First-principles data

Crystal & Symmetry & System & Method & Remark & Calculated bandgap [eV] & experiment \\
\hline
intermetallic SrRhZn & P4/nmm & - & HSE03 & - & 0.00 & - \\
ordered Al2Se0.5S2.5 & Cm & - & r2SCAN+D3(BJ) & - & 2.87 & - \\
ordered AlP0.25As0.75 & P3m1 & (11-20) surface, 4.0 Å slab & r2SCAN & - & 2.42 & - \\
SrPb2I2Br4 & Pm & - & DD-r2SCANH & - & 3.97 & - \\
intermetallic TiTa2Mo6 & P-31m & (11-20) surface, 7.7 Å slab & HSE12s & - & 0.00 & - \\
HfTi2VSe8 (hafnium titanium vanadium selenide) & P2/m & nanosheet, 1L & HSE06+D3(BJ) & - & 0.00 & - \\
InGa2AlP4 (indium gallium aluminum phosphide) & P3m1 & (11-20) surface, 9.8 Å slab & PBEsol & - & 1.46 & - \\
intermetallic MgLaNiAl & Cmc2_1 & (110) surface, 4.0 Å slab & HISS+SOC & - & 0.00 & - \\
At & Cmce & sheet, 1 layer & HSE12s & - & 1.37 & - \\
Pd4AuIn & C2/m & (010) surface, 3.9 Å film & HSE06 & - & 0.00 & - \\
ThZn4 & I4/mmm & (100) surface, 6.3 Å film & r2SCAN+SOC & - & 0.00 & - \\
intermetallic Ca4Pd2Au & R-3m & (0001) surface, 8.1 Å slab & HSE06 & - & 0.00 & - \\
In2Te (indium telluride) & Cmcm & (100) surface, 4.3 Å slab & HSE06 & - & 0.00 & - \\
intermetallic La2Pd6In & P-3m1 & (10-11) surface, 11.6 Å slab & HSE06 & - & 0.00 & - \\
Nb3MoAl2C2 (niobium molybdenum aluminum carbide) & P3m1 & (11-20) surface, 6.1 Å slab & HSE06 & - & 0.00 & - \\
BaSrSH2 & C2/m & - & SOGGA11-X & - & 4.56 & - \\
intermetallic LiNbIrAl & F-43m & (110) surface, 10.8 Å slab & vdW-DF3-opt2 & - & 0.00 & - \\
Ni6Zn2Ge (nickel zinc germanide) & - & (10-10) surface slab, approximately 12 Å thick, indexed in the ordered unit cell, with Pt on the outermost Ni sites & HSE06 & - & 0.00 & - \\
intermetallic NbGa & I4_1/amd & (101) surface, 10.7 Å slab & HSE06 & - & 0.00 & - \\
Cs2CdGeS4 & I-4 & - & PBEsol & - & 2.12 & - \\
intermetallic Ca2RhZn3 & P6_3/mmc & (10-10) surface, 13.8 Å slab & BEEF-vdW & - & 0.00 & - \\
MgCdZnS3 (magnesium cadmium zinc sulfide) & P6_3mc & (10-10) surface, 6.9 Å slab & HSE06 & - & 1.30 & - \\
ordered Mg0.5Zn0.5Hf2 & P4/mmm & (101) surface, 12.2 Å slab & HSE06 & - & 0.00 & - \\
Cu2CrSe4 & P-42m & - & rev-vdW-DF2 & doubtful: the gap is so narrow that the bands may be crossed or inverted & 0.03 & - \\
TiGa3O6 & R3 & - & rMS-RPBEl & - & 0.00 & - \\
SnPb5SeTe3S2 & Pm & - & HSE06 & - & 0.43 & - \\
Ba2Zn2Se3S & Pm & - & DSH & - & 3.73 & - \\
Ti6In2O (titanium indium oxide) & Fm-3m & (111) surface, 19.1 Å slab & HISS & - & 0.00 & - \\
Pt3In & P63/mmc & (0001) surface, 11.5 Å film & HSE06 & - & 0.00 & bulk Pt3In (Cu3Au type, Pm-3m): band gap = 0 eV (a metal, no gap) \\
Sc2Rh6B (scandium rhodium boride) & Fm-3m & (111) surface, 18.3 Å slab & HSEsol & - & 0.00 & - \\
B4CO4 & I-4 & (110) surface, 8.1 Å slab & GW (G₀W₀@r2SCAN) & - & 7.24 & - \\
half-Heusler HfRhAs & - & - & PBEsol & - & 0.45 & - \\